Formula & Space group & Case & Functional & Remark & Surface energy per unit area [J/m2] & expt. \\
\hline
YTlGeBr6 & P312 & (11-20) surface, 10.8 Å film & hybrid DFT (HSE06) & - & 0.15 & - \\
Co1 Hf4 P1 & P4/mcc, tetragonal & (101) slab, 8.1 Å film & DFT (r2SCAN) & - & 2.00 & - \\
Li1 Na1 Te1 & Pnma, orthorhombic & (100) slab, 11.4 Å film & TPSS & doubtful: it includes the strain energy of another functional's geometry & 0.57 & - \\
lithium hexahydridoplatinate(IV) & Fm-3m, cubic & (111) slab, 11.4 Å film & DFT (r2SCAN) & - & 0.18 & - \\
Cu1 La1 S2 & Pnma, orthorhombic & (100) slab, 7.2 Å film & r2SCAN+SOC & doubtful: it includes the strain energy of another functional's geometry & 0.54 & - \\
Ag1 Au4 Ni1 & P4/mmm, tetragonal & (110) slab, 8.1 Å film & MACE-MPA-0 (machine-learned potential) & - & 0.98 & - \\
hexagonal close-packed aluminium & - & (10-11) slab, 10.9 Å film & DFT (PBEsol) & - & 1.02 & Al (Fm-3m): mean surface energy 0.98 J/m² (crystal-vapor) \\
WIr & P4/mmm & (110) surface, 5.8 Å film & DFT (PBEsol) & - & 3.85 & - \\